DFT results

crystal; symmetry; case; theory; result
Pt6CoHf; P4/mmm; -; PBEsol; "N(E) within ~0.4 eV of E_F 1.012 states/eV per atom; maximum local spin moment 2.148 μ_B"
Ti4CN3; P4/mmm; -; LAK; N(E) within ~0.4 eV of E_F 0.350 states/eV per atom
PdTeSe; P3m1; neutral palladium antisite on the selenium site, 27-atom cell; r²SCAN; N(E) within ~0.4 eV of E_F 0.370 states/eV per atom
CoCuGa3; P3m1; Zn substituting for Co, 1 in 6; PBE; N(E) within ~0.4 eV of E_F 0.310 states/eV per atom
BC8 Ge; -; -; TPSS; N(E) within ~0.4 eV of E_F 0.195 states/eV per atom
Cu2NF; P-4m2; neutral Cu vacancy, 32-atom cell; PBEsol; N(E) within ~0.4 eV of E_F 0.389 states/eV per atom
W; Im-3m; -; LDA; N(E) within ~0.4 eV of E_F 0.498 states/eV per atom
Ti3TlC; Pm-3m; -; PBE; N(E) within ~0.4 eV of E_F 0.770 states/eV per atom